According to PBEsol, the band of the C-H stretch of CH3 bonded to N (the higher in wavenumber of 2 such; 4 modes per cell) at the reacting site after the step O-SiMe3* + Sn(NMe2)4 → O-Sn(NMe2)3* + SiMe3(NMe2) (earlier: SiMe3(NMe2) binds at O-H and loses NMe2 as HNMe2) on Q³ α-cristobalite SiO2(101) surface (4.9 SiOH nm⁻²) (supercell cross-section 1.6 nm²) (remark: the product may have lower forms) has a mean length of the stretching bonds of 1.108 Å.